Calculated properties

With HSE06+D3, we obtain for an atomically thin sheet of GeS2Se4Sn2 (C2/m, No. 12) (2L) an average nearest-neighbor distance of 2.564 Å, a thickness between the outermost atoms of 9.332 Å and an average interlayer distance d of 6.254 Å.

Calculations on the (001) surface of Ti2TaGe6 (C222) (13.5 Å film) with r2SCAN yield an average nearest-neighbor distance of 2.625 Å, a film thickness measured between the outermost atomic centers of 11.51 Å and a shortest nearest-neighbor distance of 2.583 Å.

With PBEsol, we obtain for the (010) surface plane of Co3O6Rb (C2/m, No. 12) (thickness t = 8.4 Å) an average nearest-neighbor distance of 1.909 Å, a film thickness measured between the outermost atomic centers of 6.880 Å and a shortest nearest-neighbor distance of 1.729 Å.

With r2SCAN, we obtain for the (001) surface of Ta11Ru (Immm) (6.9 Å film) an average nearest-neighbor distance of 2.766 Å, a film thickness measured between the outermost atomic centers of 4.580 Å and a shortest nearest-neighbor distance of 2.732 Å.